compound; space group; case; functional; result
beta-CoGa; -; (110) facet, slab: large; learned potential, on a structure that it relaxed and DFT didn't; "adsorption energy of N by a learned potential, on a structure that it relaxed and DFT didn't 0.52 eV; adsorption energy of O by a learned potential, on a structure that it relaxed and DFT didn't 0.23 eV; adsorption energy of N less that of O by a learned potential, on a structure that it relaxed and DFT didn't 0.297 eV"
Ga2SiTe; P-4m2; -; r2SCAN+rVV10; net magnetic moment 0.00 μB per atom
Sc2(SeO3)(SeO4)(TeO3); P21/c; -; r2SCAN+rVV10; net magnetic moment 0.00 μB per atom
B₂Ni₅O₁₀Zr; Pnma; (110) facet; r2SCAN+U; ionization potential 5.48 eV
BeS₄Zn₃; I4̄2m; -; HSE06 with spin-orbit coupling where it matters, averaged at 300 K, over all directions; mean hole mass in HSE06 0.84 mₑ
ScSe₃Y; Pnma; -; G0W0 with spin-orbit coupling; calculated band gap 2.51 eV
AgAlHg₂Se₄; I4̄2m; -; r2SCAN meta-GGA; "density 6.56 g/cm³; energy above competing phases 8 meV/atom; cohesive energy 2.68 eV/atom"
MgTi3N; Pm-3m; no spin; r2SCAN meta-GGA; volume 14.6 Å³ per atom
InCrO4; Cmmm; -; r2SCAN+U; calculated band gap 0.17 eV
ordered ZnTe₀.₇₅S₀.₂₅; Pmm2; -; r2SCAN+rVV10; "electron mass in the lightest direction 0.16 mₑ; electron mass in the heaviest direction 0.17 mₑ; electrons' distance to the next band at their edge 1.16 eV; electrons' least distance to the next band, among the states near their edge 1.09 eV; distance from the electrons' edge to the other spin's 0.00 eV; hole mass in the lightest direction 0.16 mₑ"
O₄PbU; Pbcm; -; HSE06 hybrid DFT; calculated band gap 3.06 eV
Fe₃NiSi; P2₁3; -; r2SCAN meta-GGA; energy of the cheapest swap of two unlike atoms 0.34 eV